Simulation summary

formula; symmetry; theory; result
tetragonal CaNiCuGe2; I-4m2; r²SCAN; "mean Bader basin volume (Ca) 13.4 Å³; mean Bader basin volume (Ni) 15.1 Å³; mean Bader basin volume (Cu) 14.7 Å³; mean Bader basin volume (Ge) 20.4 Å³"
trigonal LiTaCl6; P-31m; r2SCAN+rVV10; "mean Bader basin volume (Li) 3.5 Å³; mean Bader basin volume (Ta) 10.7 Å³; mean Bader basin volume (Cl) 30.7 Å³"
Sn8Sb3; R-3m; r2SCAN+rVV10; "mean Bader basin volume (Sn) 27.3 Å³; mean Bader basin volume (Sb) 31.4 Å³"
monoclinic Sr2Ag2In; C2/m; r²SCAN; "mean Bader basin volume (Sr) 22.9 Å³; mean Bader basin volume (Ag) 35.4 Å³; mean Bader basin volume (In) 31.3 Å³"
rhombohedral Ca3EuBr8; R-3m; r2SCAN+rVV10; "mean Bader basin volume (Ca) 13.9 Å³; mean Bader basin volume (Eu) 20.5 Å³; mean Bader basin volume (Br) 41.2 Å³"
rhombohedral Be2SiO4; R-3; r²SCAN; "mean Bader basin volume (Be) 1.4 Å³; mean Bader basin volume (Si) 2.7 Å³; mean Bader basin volume (O) 14.0 Å³"
tetragonal Y2Ni4Ga3Sn; P-4m2; r²SCAN; "mean Bader basin volume (Y) 15.6 Å³; mean Bader basin volume (Ni) 16.3 Å³; mean Bader basin volume (Ga) 16.7 Å³; mean Bader basin volume (Sn) 20.8 Å³"
tetragonal Y3Ge6N11; P4bm; r²SCAN; "mean Bader basin volume (Y) 14.3 Å³; mean Bader basin volume (Ge) 8.7 Å³; mean Bader basin volume (N) 15.8 Å³"
cubic Nb6RuIr; Pm-3; r²SCAN; "mean Bader basin volume (Nb) 15.1 Å³; mean Bader basin volume (Ru) 21.6 Å³; mean Bader basin volume (Ir) 23.8 Å³"
tetragonal Sr2MgGeN; P4/mmm; r²SCAN; "mean Bader basin volume (Sr) 19.6 Å³; mean Bader basin volume (Mg) 8.2 Å³; mean Bader basin volume (Ge) 46.0 Å³; mean Bader basin volume (N) 23.1 Å³"
orthorhombic La4RuPt2; Pbam; r²SCAN; "mean Bader basin volume (La) 24.8 Å³; mean Bader basin volume (Ru) 31.3 Å³; mean Bader basin volume (Pt) 34.8 Å³"
Sr2YPaP4; P2/m; r2SCAN+rVV10; "mean Bader basin volume (Sr) 19.1 Å³; mean Bader basin volume (Y) 15.4 Å³; mean Bader basin volume (Pa) 20.5 Å³; mean Bader basin volume (P) 32.7 Å³"
monoclinic CoSnF4; C2; r2SCAN+U; "mean Bader basin volume (Co) 9.4 Å³; mean Bader basin volume (Sn) 22.2 Å³; mean Bader basin volume (F) 14.0 Å³"
TmAsSe; Pnma; r²SCAN; "mean Bader basin volume (Tm) 14.6 Å³; mean Bader basin volume (As) 22.6 Å³; mean Bader basin volume (Se) 27.2 Å³"
tetragonal Ca2LaMn2O7; I4/mmm; r2SCAN+U; "mean Bader basin volume (Ca) 12.0 Å³; mean Bader basin volume (La) 16.9 Å³; mean Bader basin volume (Mn) 6.7 Å³; mean Bader basin volume (O) 12.5 Å³"
LaY2Cu3; P4/mmm; r²SCAN; "mean Bader basin volume (La) 24.1 Å³; mean Bader basin volume (Y) 16.7 Å³; mean Bader basin volume (Cu) 24.5 Å³"